{"compound": "monoclinic ordered Ga0.5Al0.5P0.75As0.25", "space_group": "Pm, monoclinic", "system": "(100) biaxial strain, ε = +1.2%", "method": "PBE+D3(BJ)", "harmonic average of the effective mass of holes over crystal directions [m_0]": 0.238, "ΔE vs. the undeformed cell [meV per atom]": 3.431, "half-trace of the in-plane stress tensor (compression negative) [GPa]": 2.149}
{"compound": "orthorhombic Li1 Mo1 O5 P1", "space_group": "Pnma, orthorhombic", "system": "(100) biaxial strain, ε = +1%", "method": "LDA", "volume per atom [Å³ per atom]": 10.9}